DFT results

AgAuBr2 (P21/c); DFT (PBE); enthalpy of formation: -0.25 eV atom⁻¹
Sr2CuZnO4 (P4/mmm); DFT (r2SCAN); enthalpy of formation: -2.05 eV atom⁻¹
NaSr3TaO6 (R-3c); DFT (r2SCAN); magnetic moment per atom: 0.00 μB/atom
RbKMnCl5 (P4/nmm); r2SCAN+U; calculated density: 2.54 g/cm3; energy above the convex hull of competing phases: 7 meV atom⁻¹
Fe7Rh2Ga (P4/mmm); DFT (r2SCAN); magnetic moment per atom: 2.03 μB/atom
Rb3CuZrS4 (P21); DFT (r2SCAN); enthalpy of formation: -1.41 eV atom⁻¹
SrS (strontium monosulfide) (Pm-3m); hybrid DFT (HSE06); theoretical min. direct gap: 2.84 eV [experiment: SrS (NaCl structure, Fm-3m): smallest direct gap 4.83 eV (2 K, at X)]
MnCo2PdN (P4/mmm); DFT (PBE); magnetic moment per atom: 1.32 μB/atom